First-principles data

| crystal | space group | experimental value | method | mean hole effective mass mh* [m_e] |
|---|---|---|---|---|
| wurtzite cadmium sulfide | - | hole mass = 0.8 m_e (300 K) | r²SCAN, without spin-orbit coupling, averaged at 300 K, over all directions | 1.24 |
| AsBr6Cs2Na | Fm-3m | - | r²SCAN+rVV10, averaged at 300 K | 2.21 |
| Lu2O2Se (lutetium oxyselenide) | P-3m1 | - | r²SCAN, averaged at 300 K, over all directions | 0.72 |
| Br6Cs2NaSb | Fm-3m | - | r²SCAN+rVV10, averaged at 300 K | 1.92 |
| B-type lutetium oxide | - | - | r²SCAN, averaged at 300 K, over all directions | 2.88 |
| ZnTe | F-43m | hole mass = 0.65 m_e (298 K) | r²SCAN, averaged at 300 K, over all directions | 0.51 |
| Sb2Se5Sn2 | P-3m1 | - | r²SCAN+rVV10, averaged at 300 K | 0.26 |
| Ba3C3IrN3 | P6_3/m | - | r²SCAN, without spin-orbit coupling, averaged at 300 K, over all directions | 1.70 |
| In2S3 | R-3c | - | r²SCAN+rVV10, averaged at 300 K | 0.98 |
| In2MgS2Se2 | R-3m | - | r²SCAN+rVV10, averaged at 300 K | 2.72 |
| In2P2Ra | P6_3/mmc | - | r²SCAN+rVV10, without spin-orbit coupling, averaged at 300 K, over all directions | 0.121 |
| BaGe2O5 (barium digermanate) | Cmce | - | r²SCAN, averaged at 300 K, over all directions | 2.57 |